{"formula": "MnPd3Ge2", "sg": "P-62m", "xc": "r²SCAN", "magnetization M [Bohr magnetons per atom]": 0.0}
{"formula": "TaTiN", "sg": "Pmn2₁", "case": "slab: large", "xc": "RPBE", "remark": "−0.95 eV on another face", "H adsorption energy (RPBE) [eV]": -1.21}